Computed values

| Crystal | Symmetry | Case | Theory | Remark | Calculated band gap [eV] |
|---|---|---|---|---|---|
| Ca₂O₉PbSi₃ | P1̄, no. 2 | - | G0W0 with spin-orbit coupling | - | 6.68 |
| Cs2TlInI6 | Fm-3m | - | HSE06 | - | 1.24 |
| BaCu2O2 | I41/amd | - | HSE06 | - | 2.61 |
| AsInO₃ | R3m, no. 160 | - | r²SCAN+rVV10 | - | 3.49 |
| GaITe | Pnma, no. 62 | - | HSE06 | - | 2.32 |
| Hf3ZrN4 | Pm-3m | - | r2SCAN | - | 0.00 |
| AgIn2SbTe2 | Cm | - | HSE06 | - | 0.61 |
| SrBe2As2 | I4/mmm | - | HSE06 with spin-orbit coupling | - | 1.12 |
| AgHg₂NO₅ | Pnma, no. 62 | - | HSE06 | - | 1.99 |
| Ca5Sn2As6 | Pbam | - | HSE06 | - | 0.81 |
| O₂₄Pb₂₃Sn | Amm2, no. 38 | start: r²SCAN | GW (G0W0@r²SCAN) | - | 1.90 |
| Al₃Au₂Nd | P6/mmm, no. 191 | - | r2SCAN | 4f levels left out | 0.00 |
| Bi₇InO₄₈V₈Zn₁₆ | P1, no. 1 | - | r2SCAN | - | 2.82 |
| NaZnF3 | Pnma | - | DD-r²SCANH with spin-orbit coupling | - | 10.19 |
| Y(SH)2Cl | P21/m | - | DD-RSH-CAM with spin-orbit coupling | - | 4.22 |
| Ba₄Bi₅In₄La | P4nc, no. 104 | - | r²SCAN+rVV10 | without spin-orbit coupling | 0.00 |